DFT results

With r2SCAN, we obtain for F in an interstitial position (F_i) in cubic Al2Au (space group Fm-3m, No. 225) (competing low-energy geometry, F–Al coordination number 2, d(F–nearest ideal Al site) = 1.50 Å) a minimum F-Al distance of 1.79 Å.
With r2SCAN, we obtain for interstitial F at the Σ3 (111)[1-10] symmetric tilt grain boundary in CsCl-type NiAl (7.04 solute atoms per nm²) (remark: the solute changed the boundary's structure) a minimum F-Al distance of 1.80 Å, a minimum F-Ni distance of 2.23 Å, a Bader charge on the fluorine solute of -0.99 e and a segregation-induced normal expansion of the grain boundary, relative to the undecorated boundary of 0.72 Å.
With r2SCAN, we obtain for the Mn-F pair (Mn on Al's site and F off-centre on a vacant Al site) in Al (space group Fm-3m) (108-site supercell, 3.32 Å apart, on lattice sites 2.82 Å apart, sharing 1 host neighbour, F beside 3 Al) a minimum F-Al distance of 1.94 Å and a displacement of F from the ideal lattice site of 1.54 Å.